1. barium manganese trioxide (space group P63cm): HSE06 calculated direct gap Eg^dir 4.13 eV, ρ_calc 5.78 g/cm^3, formation energy ΔEcp relative to the most competing phases -27 meV/atom [experiment: BaMnO3 (β, hexagonal, P63/mmc): density 6.07 g/cm³ (pycnometry)]
2. TiTaRe2 (space group R-3m), (02-21) facet: r2SCAN vacuum work function 4.07 eV
3. indium pyrosilicate (space group P21/c), wavelength: 248, thickness: 2000, diameter: 80, bias: 5, gap: HSE06, bands: semilocal: a photodiode's simulation (drift-diffusion, with HSE06's gap and AMSET on r2SCAN's bands) bandwidth (BW) as a photodiode 0.30 GHz, QE (λ = 248 nm) 70 %, bandwidth-efficiency product 0.21 GHz, saturation photocurrent density 97.5 A/cm²
4. MgCu3Zn2 (space group P4/mmm): r2SCAN magnetic moment per atom 0.00 μ_B/atom
5. Zn3AsP (space group P42/nmc): HSE06 cell volume per atom 19.8 Å³/atom
6. Ni4CoO8 (space group R-3m): r2SCAN+U heat of formation -0.90 eV/atom
7. Ca3PbS4 (space group I4/mmm): r2SCAN+rVV10 calculated Eg 1.81 eV
8. romarchite (tin(II) oxide), temperature: 300: Boltzmann equation in r2SCAN+rVV10 mean fractional phonon linewidth ⟨Γ/ω⟩ at room temperature from vdW-corrected r²SCAN 4.1 %, r2SCAN BTE coherent share of κ_lat at room temperature 2.55 %
9. TiV2O4 (space group Fd-3m): r2SCAN+U with independent particles and r2SCAN+U's gap, at long wavelengths long-wavelength birefringence in the independent-particle approximation 0.020, zero-frequency IPA refractive index n(0) 2.67
10. MgAl2SiP4 (space group I-42m), temperature: 300: Boltzmann equation in PET-MAD, on a structure that the potential relaxed and DFT didn't fractional contribution of the wave-like channel to κph at room temperature from the BTE using a machine-learning potential (MLP) 0.42 %, Γ_4ph/Γ_total of heat-carrying modes (300 K, BTE, ML potential) 6.4 %, MFP below which phonons contribute 50% of κ_lat at room temperature (ML potential, BTE) 227.0 nm, a-axis lattice thermal conductivity at room temperature (BTE, machine-learned potential) 46.54 W m⁻¹ K⁻¹, lattice thermal conductivity along the b axis at room temperature from the Boltzmann transport equation with a machine-learning potential 46.54 W m⁻¹ K⁻¹, κL,c(300 K) from MLIP + phonon BTE 44.53 W m⁻¹ K⁻¹
11. CsKIn2Sb8 (space group P2), temperature: 600, bands: hse06, carriers: electrons, doping: 19: AMSET without the carriers' screening of phonons (r2SCAN's bands fitted to HSE06's, with spin-orbit coupling) n-type Seebeck coefficient S (10¹⁹ cm⁻³, 600 K, AMSET) -482 μV/K
12. HgIn (space group R-3m), (02-21) surface: r2SCAN+rVV10 surface energy γ 0.59 J/m2